GaAl₂Zn₃Hf (C2/m) was studied in r2SCAN+SOC, where its density of states within about 0.4 eV of the Fermi energy equals 0.291 states/eV per atom and its enthalpy of mixing ΔH_mix from the R-3m end members HfZn₃Ga₃ and HfZn₃Al₃ equals -4.116 meV per atom.
Within r2SCAN-L, the point defect Se_Ge in orthorhombic CuGeO₃ (12.5% Se doping) (remark: not the ground state) is found to have a total magnetic moment per cell of 8 μ_B and a highest spin moment of any atom of 0.660 μ_B.
Within M06-SX, a neutral Cd-on-Pb antisite in PbCdOCl2 (P21/c) (40-atom cell) is found to have a calculated width of the largest electronic gap close to EF of 4.155 eV and a calculated energy of the lowest unoccupied state relative to the highest occupied state of 4.155 eV.
TaLaN₂O (010) (Pmc2₁) (11.3 Å thick) was studied in HSE06, where its mean nearest-neighbour (NN) spacing equals 2.042 Å, its geometric slab thickness excluding atomic radii equals 10.23 Å and its shortest interatomic distance equals 1.819 Å.
Within r2SCAN, Pd₃Mg₂Sb (10-10) (P-3m1) (3.9 Å thick) is found to have a surface energy γ of 1.10 J m-2.
Within r2SCAN, AlCuIrTi (110) (F-43m) (10.7 Å thick) is found to have a density of states within about 0.2 eV of the Fermi energy of 0.633 states/eV per atom.
Within r2SCAN+SOC, the (101) surface of Mg2La3Ag (P4/mmm) (11.0 Å film) (remark: doubtful: it includes the strain energy of another functional's geometry) is found to have a surface energy γ of 0.93 J m-2.
A neutral Cd vacancy (site 5 of 5) in Cd5HgSeTe5 (P3m1) (36-atom cell) was studied in HSE06 (remark: doubtful), where its calculated width of the largest electronic gap close to EF equals 0.661 eV, its total magnetic moment per cell equals 0.500 μ_B and its highest spin moment of any atom equals 0.073 μ_B.
InZnAgTe₃ (010) (Cm) (6.7 Å thick) was studied in HSE06, where its calculated minimum vertical band gap equals 1.828 eV.
Within r2SCAN, the neutral point defect V_O (site 3 of 3) in CrBaSeO₆ (C2) (relative to the pure elements, supercell of 27 atoms) is found to have an E_f of 1.76 eV.
The neutral point defect Ca_Ir in CoIrCaSi₂ (I-4m2) (relative to the pure elements, supercell of 25 atoms) was studied in r2SCAN+rVV10, where its E_f equals 4.94 eV.
IrTi₂Ge₂ (P4/mnc) was studied in PET-OMat-S (machine-learned potential), where its formation energy equals -0.62 eV atom⁻¹.
CuRbTe₃ (C2/c) was studied in r2SCAN, where its cell length a equals 8.014 Å, its length of lattice vector b equals 10.70 Å, its unit-cell edge length c equals 7.916 Å, its volumetric mass density equals 5.350 g/cc, its mean nearest-neighbour (NN) spacing equals 2.845 Å and its conventional unit cell angle β equals 103.4 °.
Within EAM (force field), the (10-10) surface of PtAu (P63/mmc) (9.7 Å film) (remark: doubtful: this method may have relaxed the cell to another structure than the given one) is found to have a surface energy γ of 1.34 J m-2.
Al₂CuCo (Cmme) was studied in HSEsol, where its volume equals 11.9 Å3/atom.
Within r2SCAN, Hf₂Mg₃ (R-3m) is found to have a formation energy of 0.03 eV atom⁻¹.
Within r2SCAN, the point defect Nb_Ta in Ti₃TaSi₂Ge₂ (Pmm2) (1 in every 4 substituted) is found to have a density of states within about 0.4 eV of the Fermi energy of 0.517 states/eV per atom.
Within PBEsol, InNi₂Pr (Pmma) is found to have a net spin moment of 0.50 μB/atom.
Ag₂Sr₂AsSb (Amm2) was studied in PBEsol, where its volume equals 25.9 Å3/atom.
Within vdW-DF2, the neutral point defect V_Ga (11-fold site) in Ga₄Ir₂Sc (R-3m) (49-atom simulation cell) is found to have a density of states within about 0.4 eV of the Fermi energy of 0.481 states/eV per atom.
ZnRh₂Ge (Fm-3m) was studied in HSEsol, where its density of states within about 0.4 eV of the Fermi energy equals 0.328 states/eV per atom.
Within r2SCAN, the point defect Li_Al in chalcopyrite AlCuSe₂ (1 in every 8 substituted) is found to have a cell length a of 5.568 Å, a unit-cell edge length c of 11.18 Å, a doped-site bond distance d_avg, averaged over the 4 nearest neighbours of 2.468 Å and a ΔV/V (per-atom volumes) of 0.229 %.
Y8TeSeS6 (Immm) was studied in PBEsol, where its density of states within about 0.4 eV of the Fermi energy equals 0.382 states/eV per atom and its enthalpy of mixing ΔH_mix from the Cmmm end members Y₄SeS₃ and Y₄TeS₃ equals 3.464 meV per atom.
Ni₃Co₂Mo₂Si₈ (R3m) was studied in optB88-vdW, where its density of states within about 0.4 eV of the Fermi energy equals 0.458 states/eV per atom.